Within PBEsol, orthorhombic WNb (No. 67) is found to have a crystal density of 13.94 g cm⁻³, a mean nearest-neighbour distance of 2.733 Å, an a of 3.199 Å, a b of 4.527 Å, a lattice parameter c of 9.105 Å and a mean W-site bond distance (CN = 14) of 2.937 Å. CsCl-type ScCu was studied in PBEsol, where its crystal density equals 5.485 g cm⁻³, its mean nearest-neighbour distance equals 2.774 Å, its a equals 3.203 Å and its mean Sc-site bond distance (CN = 8) equals 2.774 Å. As measured, it has a = 3.256 Å (CsCl type, 298 K).